Simulation summary

Mg₂PtZr₇ (P4/mmm) by DFT (r2SCAN) → density 6.65 g/cc, E_coh per atom 5.08 eV/atom, total DOS at the Fermi energy 0.833 per eV per atom